Calculated properties

Q: What does HISS give for Ta on Hf's site next to interstitial H in HfZrO4 in Pc (net spin 1 μB at charge -1 and 0 μB at charge -2, in a metastable form at charge -1) (remark: a lower electronic state was found; such values missed their lab check)?
A: The optical ionization energy (vertical) for electron detrapping from charge -2 is 2.30 eV.